compound; symmetry; case; method; remark; result; experiment
Pb2Sn2SSe3; R-3m, rhombohedral; neutral S-on-Se antisite (SSe) (next to 3 Pb and 3 Sn), 32-site supercell, all Δμ = 0 relative to the elemental phases; DFT-HSE06; doubtful: it includes the strain energy of another functional's geometry; defect formation energy 0.15 eV; -
B-Ta2O5; -; substitutional Sb impurity at the Ta site (SbTa), 1 of 8 replaced; mBJ; -; "calculated widest gap near the Fermi level 4.270 eV; calculated gap between filled and empty levels 4.270 eV"; undoped Ta2O5 (phase not stated): band gap 4.2 eV (300 K)
rock-salt AgF(001) surface; -; thickness t = 12.2 Å; PET-MAD-S 1.6 (machine-learned potential); -; surface energy 0.38 J/m2; -
Ti3MoRh2; P4/mmm, tetragonal; -; SevenNet-0 (machine-learned potential); -; bulk modulus 172 GPa; -
W2Mo2GeSi7; P4mm, tetragonal; neutral W-on-Mo antisite (WMo) (next to 1 Ge and 9 Si), 48-site supercell, all Δμ = 0 relative to the elemental phases; DFT-PBEsol; -; defect formation energy 0.49 eV; -
Na2NiVF7; Imma, orthorhombic; neutral F vacancy (Vac_F) (next to 1 V), 44-site supercell, all Δμ = 0 relative to the elemental phases; r²SCAN+rVV10; "not the ground state; doubtful: it includes the strain energy of another functional's geometry"; defect formation energy 5.45 eV; -
Pd3Ni; I4/mmm; -; DFT (LDA); -; "density of states within about 0.2 eV of the Fermi level 1.798 states/eV per atom; mean Fermi velocity 2.557 10⁵ m/s; spin polarisation near the Fermi level -51.78 %; largest spin moment on one atom 0.809 μB"; -
Ni3Bi2Se2; I213, cubic; -; DFT (LDA); -; density of states within about 0.4 eV of the Fermi level 0.378 states/eV per atom; -
Au7AgIn6Sn2; Pmm2; neutral Ag-on-Sn antisite (next to 2 Ag and 5 Au), 32-atom cell; DFT-r2SCAN; doubtful; density of states within about 0.4 eV of the Fermi level 0.313 states/eV per atom; -
BaCa2MgSe4; Cmcm; As substituting for Se (next to 4 Ca), 1 in 16; B1WC; -; "calculated widest gap near the Fermi level 1.365 eV; calculated gap between filled and empty levels 1.365 eV; net spin moment of the cell 1 μB; largest spin moment on one atom 0.321 μB"; -
Ba4GeTeI2; P2/m; neutral Ba vacancy (next to 2 Ge, 3 I and 1 Te), 32-atom cell; HISS; -; "calculated widest gap near the Fermi level 0.625 eV; calculated gap between filled and empty levels 0.625 eV; net spin moment of the cell 2 μB; largest spin moment on one atom 0.478 μB"; -
Ba3Ga2Al3; P63/mmc; Li substituting for Ga, 1 in 8; r²SCAN+SOC; -; substitution energy 1.41 eV; -